Relaxed structures from a DFT study of the reaction SiH2Br2(g) → SiH2Br* + Br* (dissociative adsorption) at two bonded surface atoms (bare Ge and bare Ge) on otherwise H-covered Ge(110)

They can include metastable forms and reference structures, such as a clean host or a free molecule. Learned potentials proposed many of the starting structures, and made any amorphous part.

A slab (Br2Ge60H24Si), relaxed in r2SCAN+rVV10 with the first 24 atoms held:
87
Lattice="12.0007 0 0 0 11.3144 0 0 0 27.5" pbc="T T F"
H 0 0.889 6
H 4 0.889 6
H 8.001 0.889 6
H 2 3.354 6
H 6 3.354 6
H 10.001 3.354 6
H 0 6.546 6
H 4 6.546 6
H 8.001 6.546 6
H 2 9.011 6
H 6 9.011 6
H 10.001 9.011 6
Ge 0 0 7.257
Ge 4 0 7.257
Ge 8.001 0 7.257
Ge 2 4.243 7.257
Ge 6 4.243 7.257
Ge 10.001 4.243 7.257
Ge 0 5.657 7.257
Ge 4 5.657 7.257
Ge 8.001 5.657 7.257
Ge 2 9.9 7.257
Ge 6 9.9 7.257
Ge 10.001 9.9 7.257
Ge 4.006 1.414 9.234
Ge 7.992 1.411 9.242
Ge 11.997 1.414 9.236
Ge 1.999 2.816 9.224
Ge 5.999 2.835 9.238
Ge 9.996 2.826 9.239
Ge 0.001 7.08 9.228
Ge 4.003 7.073 9.245
Ge 8.003 7.074 9.237
Ge 2.005 8.486 9.238
Ge 6.002 8.485 9.238
Ge 10.001 8.49 9.238
Ge 0.011 0.006 11.233
Ge 7.99 0 11.243
Ge 5.998 4.248 11.23
Ge 2.007 4.258 11.196
Ge 9.999 4.25 11.224
Ge 0 5.667 11.218
Ge 7.997 5.664 11.23
Ge 2.011 9.901 11.231
Ge 5.993 9.872 11.249
Ge 10 9.913 11.226
Ge 4.011 11.312 11.224
Ge 4.001 5.672 11.256
Ge 0.002 1.431 13.225
Ge 4.038 1.421 13.208
Ge 7.996 1.43 13.229
Ge 2.029 2.821 13.2
Ge 10.007 2.838 13.217
Ge 6.011 2.868 13.24
Ge 7.996 7.059 13.237
Ge 11.993 7.114 13.187
Ge 5.968 8.438 13.249
Ge 2.009 8.5 13.235
Ge 9.975 8.499 13.214
Ge 3.944 6.991 13.331
Ge 2.217 4.604 14.848
Ge 11.992 0 15.194
Ge 5.939 4.318 15.201
Ge 10.037 4.265 15.187
Ge 8.01 5.619 15.202
Ge 0.042 5.655 15.153
Ge 1.998 9.939 15.211
Ge 6.002 9.904 15.196
Ge 9.997 9.923 15.186
Ge 4.014 11.305 15.179
Ge 7.995 11.303 15.192
Ge 4.086 5.935 15.672
H 4.059 0.908 16.42
H 11.95 0.904 16.44
H 6.065 3.355 16.407
H 10.084 3.376 16.444
H 8.04 6.54 16.439
H 0.096 6.573 16.387
H 10.009 9.028 16.44
H 7.987 0.872 16.454
H 1.959 2.689 16.503
H 2.001 9.047 16.465
H 5.997 9.041 16.472
Si 2.381 2.815 17.926
H 3.804 3.182 18.036
Br 1.142 4.393 18.833
Br 2.029 0.883 18.928

A slab (Br2Ge60H24Si), relaxed in r2SCAN+rVV10 with the first 24 atoms held:
87
Lattice="12.0007 0 0 0 11.3144 0 0 0 27.5" pbc="T T F"
H 0 0.889 6
H 4 0.889 6
H 8.001 0.889 6
H 2 3.354 6
H 6 3.354 6
H 10.001 3.354 6
H 0 6.546 6
H 4 6.546 6
H 8.001 6.546 6
H 2 9.011 6
H 6 9.011 6
H 10.001 9.011 6
Ge 0 0 7.257
Ge 4 0 7.257
Ge 8.001 0 7.257
Ge 2 4.243 7.257
Ge 6 4.243 7.257
Ge 10.001 4.243 7.257
Ge 0 5.657 7.257
Ge 4 5.657 7.257
Ge 8.001 5.657 7.257
Ge 2 9.9 7.257
Ge 6 9.9 7.257
Ge 10.001 9.9 7.257
Ge 4.005 1.414 9.236
Ge 7.993 1.413 9.239
Ge 11.998 1.415 9.236
Ge 1.999 2.818 9.232
Ge 5.999 2.832 9.236
Ge 9.997 2.825 9.236
Ge 0.002 7.078 9.229
Ge 4.001 7.072 9.242
Ge 8.002 7.073 9.237
Ge 2.004 8.487 9.237
Ge 6.001 8.484 9.237
Ge 10.001 8.489 9.238
Ge 0.011 0.008 11.235
Ge 4.008 0.002 11.23
Ge 7.99 0.004 11.239
Ge 5.997 4.241 11.229
Ge 9.999 4.245 11.223
Ge 2.007 4.254 11.216
Ge 4.004 5.666 11.248
Ge 7.996 5.657 11.227
Ge 11.999 5.661 11.216
Ge 2.009 9.905 11.226
Ge 5.994 9.88 11.242
Ge 9.999 9.916 11.223
Ge 0 1.427 13.235
Ge 4.034 1.415 13.225
Ge 7.993 1.427 13.229
Ge 2.027 2.818 13.231
Ge 10.003 2.833 13.218
Ge 6.007 2.864 13.244
Ge 7.994 7.056 13.228
Ge 11.99 7.117 13.176
Ge 5.974 8.444 13.234
Ge 2.013 8.49 13.216
Ge 9.97 8.495 13.203
Ge 3.959 7.001 13.303
Ge 2.206 4.606 14.895
Ge 0.025 5.672 15.141
Ge 5.927 4.329 15.193
Ge 10.032 4.268 15.18
Ge 8.004 5.621 15.198
Ge 2 9.914 15.195
Ge 6.001 9.892 15.191
Ge 9.987 9.907 15.181
Ge 4.011 11.287 15.191
Ge 7.991 11.295 15.189
Ge 11.99 11.284 15.186
Ge 4.098 5.979 15.623
H 4.033 0.869 16.444
H 11.95 0.852 16.449
H 6.032 3.38 16.413
H 10.081 3.382 16.44
H 8.039 6.543 16.435
H 0.062 6.577 16.387
H 1.995 9.017 16.448
H 9.996 9.009 16.433
H 7.987 0.861 16.454
H 6.008 9.02 16.461
Br 1.731 2.94 17.453
H 4.258 4.416 18.235
Si 2.928 4.226 18.839
Br 1.941 6.163 19.132
H 2.963 3.499 20.12

A slab (Br2Ge60H24Si), relaxed in r2SCAN+rVV10 with the first 24 atoms held:
87
Lattice="12.0007 0 0 0 11.3144 0 0 0 27.5" pbc="T T F"
H 0 0.889 6
H 4 0.889 6
H 8.001 0.889 6
H 2 3.354 6
H 6 3.354 6
H 10.001 3.354 6
H 0 6.546 6
H 4 6.546 6
H 8.001 6.546 6
H 2 9.011 6
H 6 9.011 6
H 10.001 9.011 6
Ge 0 0 7.257
Ge 4 0 7.257
Ge 8.001 0 7.257
Ge 2 4.243 7.257
Ge 6 4.243 7.257
Ge 10.001 4.243 7.257
Ge 0 5.657 7.257
Ge 4 5.657 7.257
Ge 8.001 5.657 7.257
Ge 2 9.9 7.257
Ge 6 9.9 7.257
Ge 10.001 9.9 7.257
Ge 4.006 1.414 9.236
Ge 7.994 1.414 9.238
Ge 11.998 1.415 9.237
Ge 2 2.819 9.232
Ge 5.999 2.832 9.236
Ge 9.998 2.825 9.236
Ge 0.002 7.077 9.23
Ge 4.002 7.071 9.243
Ge 8.002 7.073 9.237
Ge 2.004 8.486 9.236
Ge 6.001 8.484 9.236
Ge 10.001 8.488 9.237
Ge 0.01 0.006 11.232
Ge 4.009 0 11.228
Ge 7.99 0.004 11.237
Ge 5.998 4.24 11.23
Ge 9.999 4.245 11.224
Ge 2.007 4.253 11.216
Ge -0.001 5.661 11.22
Ge 4.005 5.666 11.249
Ge 7.997 5.657 11.227
Ge 2.01 9.903 11.226
Ge 5.996 9.881 11.24
Ge 9.998 9.915 11.222
Ge 4.036 1.411 13.223
Ge 7.992 1.425 13.229
Ge 11.997 1.422 13.233
Ge 2.025 2.807 13.222
Ge 10.002 2.831 13.217
Ge 6.007 2.863 13.244
Ge 7.995 7.056 13.228
Ge 11.992 7.117 13.18
Ge 5.977 8.447 13.231
Ge 2.016 8.49 13.216
Ge 9.971 8.495 13.204
Ge 3.966 7.006 13.302
Ge 2.197 4.587 14.888
Ge 0.022 5.665 15.14
Ge 5.925 4.326 15.196
Ge 10.026 4.264 15.182
Ge 8.001 5.62 15.198
Ge 2.002 9.915 15.193
Ge 6.004 9.892 15.19
Ge 9.989 9.907 15.183
Ge 4.013 11.286 15.191
Ge 7.993 11.295 15.19
Ge 11.992 11.283 15.187
Ge 4.091 5.969 15.605
H 4.034 0.869 16.444
H 11.958 0.854 16.449
H 6.023 3.381 16.419
H 10.077 3.379 16.442
H 8.038 6.541 16.435
H 0.076 6.557 16.397
H 1.998 9.019 16.446
H 9.997 9.008 16.433
H 7.99 0.863 16.454
H 6.01 9.017 16.458
Br 1.778 2.977 17.401
H 2.07 5.852 18.317
H 4.164 4.524 18.457
Si 2.711 4.578 18.674
Br 2.272 4.096 20.778
